Calculated properties

Calculations on AuSb (space group Cmcm) with SOGGA (remark: doubtful: it relaxed to a cell whose proportions differ from the given one's by over 8%) yield a volume of 23.0 Å³/atom.

Calculations on In2GaAlP4 (space group P3m1) (at 2 GPa) with GGA-PBEsol yield a volume of 22.2 Å³/atom.